DFT results

DFT-HSE06 run on bilayer of a-SiO2 on top of a-InGaZnO4, Zn atom (bonded to 4 O at 1.94 to 2.22 Å and 1 Cl at 2.43 Å; bonded to the added Cl; 0.2 Å into the amorphous InGaZnO4 from the interface) at an O vacancy with added Cl (charge +1; 2.5 Å into the amorphous InGaZnO4 from the interface) in a stack (remark: one small model of the interface; includes a wider rearrangement of the stack) finished: ground-state intrinsic atomic orbital charge q_IAO of Zn = 1.53 e
DFT-HSE06 run on bilayer of a-HfO2 on top of a-In3GaZn2O8, Zn atom (bonded to 4 O at 1.89 to 1.98 Å; 3.9 Å from the defect's centre; 0.3 Å into the amorphous In3GaZn2O8 from the interface) at interstitial O (charge 0; 0.4 Å into the amorphous In3GaZn2O8 from the interface) in a stack (remark: one small model of the interface) finished: ground-state intrinsic atomic orbital charge q_IAO of Zn = 1.52 e